Calculated properties

1. ordered Mg0.5Cd0.5Se in P-4m2, electron carriers: r2SCAN+SOC S at carrier concentration 1e+18 cm⁻³ and T = 300 K -270 uV/K, S at carrier concentration 1e+19 cm⁻³ and T = 300 K -104 uV/K, S at carrier concentration 1e+20 cm⁻³ and T = 300 K -27 uV/K